scalar-relativistic MP2 gives a neutral Ru atom interacting with a neutral Te atom in vacuum (most stable electronic state found, E = 0 for the dissociated atoms) (remark: not checked against measurements) an interaction energy at a separation of 1 Å of 260.7 eV, an interaction energy at a separation of 1.1 Å of 170.1 eV, an interaction energy at a separation of 1.2 Å of 109.9 eV, an interaction energy at a separation of 1.3 Å of 70.26 eV, an interaction energy at a separation of 1.4 Å of 43.80 eV and an interaction energy at a separation of 1.5 Å of 26.32 eV. scalar-relativistic ωB97M-V gives a neutral F atom interacting with a neutral Mn atom in vacuum (most stable electronic state found, E = 0 for the dissociated atoms) (remark: not checked against measurements) an interaction energy at a separation of 0.125 Å of 10964.1 eV, an interaction energy at a separation of 0.15 Å of 7950.6 eV, an interaction energy at a separation of 0.2 Å of 4527.7 eV, an interaction energy at a separation of 0.25 Å of 2806.9 eV, an interaction energy at a separation of 0.3 Å of 1869.4 eV and an interaction energy at a separation of 0.35 Å of 1310.9 eV. scalar-relativistic MP2 predicts that a neutral Na atom interacting with a neutral Os atom in vacuum (most stable electronic state found, E = 0 for the dissociated atoms) (remark: not checked against measurements) has an interaction energy at a separation of 0.45 Å of 1687.7 eV, an interaction energy at a separation of 0.5 Å of 1226.2 eV, an interaction energy at a separation of 0.6 Å of 668.2 eV, an interaction energy at a separation of 0.7 Å of 387.4 eV and an interaction energy at a separation of 0.8 Å of 239.5 eV. scalar-relativistic CCSD(T) gives a neutral C atom interacting with a neutral Bi atom in vacuum (most stable electronic state found, E = 0 for the dissociated atoms) (remark: not checked against measurements) an interaction energy at a separation of 0.3 Å of 3238.7 eV, an interaction energy at a separation of 0.35 Å of 2197.4 eV, an interaction energy at a separation of 0.4 Å of 1547.1 eV, an interaction energy at a separation of 0.45 Å of 1122.9 eV, an interaction energy at a separation of 0.5 Å of 831.8 eV and an interaction energy at a separation of 0.6 Å of 472.7 eV. scalar-relativistic MP2 gives an isolated pair of neutral Ar and In atoms (lowest electronic state found, relative to the separate atoms) (remark: not checked against measurements) an interaction energy at a separation of 1.3 Å of 46.26 eV, an interaction energy at a separation of 1.4 Å of 32.15 eV, an interaction energy at a separation of 1.5 Å of 22.36 eV, an interaction energy at a separation of 1.6 Å of 15.59 eV, an interaction energy at a separation of 1.8 Å of 7.668 eV and an interaction energy at a separation of 2 Å of 3.853 eV. scalar-relativistic LDA gives a neutral Al atom interacting with a neutral Kr atom in vacuum (most stable electronic state found, E = 0 for the dissociated atoms) (remark: not checked against measurements) an interaction energy at a separation of 0.5 Å of 971.7 eV, an interaction energy at a separation of 0.6 Å of 558.1 eV, an interaction energy at a separation of 0.7 Å of 329.7 eV, an interaction energy at a separation of 0.8 Å of 207.7 eV, an interaction energy at a separation of 0.9 Å of 138.6 eV and an interaction energy at a separation of 1 Å of 95.85 eV. scalar-relativistic ωB97M-V gives a neutral Mg atom interacting with a neutral Pd atom in vacuum (most stable electronic state found, E = 0 for the dissociated atoms) (remark: not checked against measurements) an interaction energy at a separation of 0.5 Å of 1064.3 eV, an interaction energy at a separation of 0.6 Å of 604.1 eV, an interaction energy at a separation of 0.7 Å of 363.5 eV, an interaction energy at a separation of 0.8 Å of 228.3 eV, an interaction energy at a separation of 0.9 Å of 146.6 eV and an interaction energy at a separation of 1 Å of 94.32 eV. scalar-relativistic CCSD(T) predicts that a neutral Li atom interacting with a neutral Cu atom in vacuum (most stable electronic state found, E = 0 for the dissociated atoms) (remark: not checked against measurements) has an interaction energy at a separation of 0.7 Å of 64.13 eV, an interaction energy at a separation of 0.8 Å of 37.68 eV, an interaction energy at a separation of 0.9 Å of 22.50 eV, an interaction energy at a separation of 1 Å of 13.70 eV, an interaction energy at a separation of 1.1 Å of 8.447 eV and an interaction energy at a separation of 1.2 Å of 5.164 eV. scalar-relativistic r2SCAN gives a neutral V atom interacting with a neutral Te atom in vacuum (most stable electronic state found, E = 0 for the dissociated atoms) (remark: not checked against measurements) an interaction energy at a separation of 0.7 Å of 626.1 eV, an interaction energy at a separation of 0.8 Å of 392.0 eV and an interaction energy at a separation of 0.9 Å of 257.7 eV. scalar-relativistic r2SCAN predicts that a neutral C atom interacting with a neutral Cs atom in vacuum (most stable electronic state found, E = 0 for the dissociated atoms) (remark: not checked against measurements) has an interaction energy at a separation of 1.6 Å of 3.744 eV, an interaction energy at a separation of 1.8 Å of 0.847 eV, an interaction energy at a separation of 2 Å of -0.585 eV and an interaction energy at a separation of 2.2 Å of -1.731 eV. scalar-relativistic CCSD(T) predicts that an isolated pair of neutral Ge and Pt atoms (lowest electronic state found, relative to the separate atoms) (remark: not checked against measurements; lacks spin-orbit coupling, which matters here) has an interaction energy at a separation of 1.6 Å of 5.719 eV, an interaction energy at a separation of 1.8 Å of -1.975 eV and an interaction energy at a separation of 2 Å of -4.546 eV. scalar-relativistic r2SCAN predicts that a neutral Cl atom interacting with a neutral Ni atom in vacuum (most stable electronic state found, E = 0 for the dissociated atoms) (remark: not checked against measurements) has an interaction energy at a separation of 0.2 Å of 9026.1 eV, an interaction energy at a separation of 0.25 Å of 5637.1 eV, an interaction energy at a separation of 0.3 Å of 3665.9 eV, an interaction energy at a separation of 0.35 Å of 2453.4 eV, an interaction energy at a separation of 0.4 Å of 1702.2 eV and an interaction energy at a separation of 0.45 Å of 1225.1 eV.